Calculated properties

Crystal, Space group, System, Method, Result
Ni2CdBr6, -, "free-standing 2D crystal, uniaxially strained in-plane by +2%, normal to a shortest lattice vector", HSE06, maximum site-projected spin moment 1.581 Bohr magnetons
PaYBa2O6, "Fm-3m, no. 225", at 5 GPa, HSE06, calculated direct band gap 5.685 eV